Computed values

| formula | space group | method | result |
|---|---|---|---|
| trigonal CH₂BPS | P3m1 | r2SCAN+rVV10 | heat of formation -0.1 eV/atom |
| trigonal Ba₃MgZn₂O₆ | P3₁12 | r2SCAN | magnetization M 0.0 μ_B/atom |